Calculated properties

* Hf₃NbO₈ (space group P4̄m2, No. 115), (001) plane strained biaxially by -2.25%, remaining dimensions unchanged: MS2 E(ε) − E(0) 24.86 meV per atom, mean in-plane normal stress in the tension-positive convention -16.25 GPa
* Cd₄Zn₂S₃Te₃ (space group Cm, No. 8), (001) in-plane biaxial strain of -0.5%: r²SCAN E(ε) − E(0) 0.543 meV per atom, mean in-plane normal stress in the tension-positive convention -0.498 GPa